## PtTiSi2 (#6), under uniaxial strain of +3% in the [100] direction
PET-OMAD-S (machine-learned potential) results
strain energy per atom: 4.205 meV per atom
uniaxial normal stress (compression negative): 2.637 GPa